{"compound": "TiAgZnCd", "space_group": "P4mm", "method": "PBEsol", "Debye temperature from elastic constants [K]": 296.6}
{"compound": "CsAsS2", "space_group": "R-3m", "method": "PBEsol", "Debye temperature from elastic constants [K]": 290.7}